Computed values

[HSE06@PBE] HfPtS4 (hafnium platinum sulfide) [P2/m], +1.6% uniaxial strain parallel to [001]: calculated electronic band gap = 1.3 eV